First-principles data

MgZn7Se8 (magnesium zinc selenide) (F-43m, No. 216), C_i defect, ordered alloy, elemental reference states for all atomic chemical potentials by r²SCAN with HSE06 band edges (remark: a lower state may be missing; not checked against measurements) → midgap formation energy 5.39 eV, lowest-formation-energy charge state at midgap 0.00 e
SiOCN glass (H atomic fraction 11%, model stoichiometry Si40O40N18C10H14), reaction Si-O + H2S → Si-SH + H-O of one molecule with one Si-O bond, at one 1.61 Å bond picked as typical, with the attacked Si bonded to 2 O, 1 N and 1 C, and the leaving O to 2 Si at an angle of 152° to the bond, before the molecule comes by r²SCAN+rVV10 (remark: the glass is a bond-switching model) → net charge on the attacked Si by Bader partitioning 3.11 e, leaving O Bader charge -1.64 e
Ru(0001) with hcp-site O at one-quarter-monolayer coverage in a (2×2) arrangement, band of the antisymmetric Ru-O stretch of O bonded to Hf and three Ru (2 modes per cell) at the reacting site after the step Hf(NMe2)4 → Hf(NMe2)3* + NMe2*, lateral cell size 1.0 nm² by r²SCAN+rVV10 (remark: the product may have lower forms) → mean bond length ⟨r⟩ of the stretching bonds 2.099 Å, longitudinal Cartesian force constant between the bonded atoms 5.5 eV/Å², relative contribution of the named vibration to the band 45 %
the aqueous cleavage of the Sc-N bond of ScCl2(H2O)-NHSc(OH)2(H2O) (a cluster model of ScN) by water, 3 further explicit waters, in pure water, hydrolysis by ωB97M-V/C-PCM//B3LYP-D4 (remark: this method missed its lab check; includes the metal's uptake of water; the metal may hold too few waters; forms with a further bridge, which can be much lower, were left out) → reactant-complex free energy at 25 °C, referenced to the free reactants -139.0 kJ/mol, TS Gibbs energy relative to the separated reactants at 25 °C (Sc-N breaks, H transfers) -65.8 kJ/mol, relative Gibbs energy of the post-reaction complex (25 °C, separated reactants as zero) -192.5 kJ/mol